Compound & Space group & Method & Remark & Mixing enthalpy with respect to Cmce Sr2SnO4 and Cmce Ba2SnO4 [meV atom⁻¹] \\
\hline
ordered Ba0.5Sr1.5SnO4 & Cm & HSE06 & doubtful: it includes the strain energy of another functional's geometry & 10.31 \\
BaSrSnO4 & Cmc21 & HSE06 & doubtful: it includes the strain energy of another functional's geometry & 15.15 \\